Calculated properties

We ran DFT-r2SCAN on Cu1 Ga1 Mg2 Se4(211) (No. 121) and found that its surface energy σ is 0.58 J/m^2. When Co1 Ga5 Sc1(113) (No. 123) (no spin) is calculated with DFT-r2SCAN, the surface energy σ is 1.28 J/m^2. When Ga1 Mn1 Nd2 O6(10-1) (No. 14) is calculated with DFT-r2SCAN, the surface energy σ is 1.34 J/m^2. We ran DFT-r2SCAN on Ge2 Mg1 Th2(210) (No. 127) and found that its surface energy σ is 1.13 J/m^2.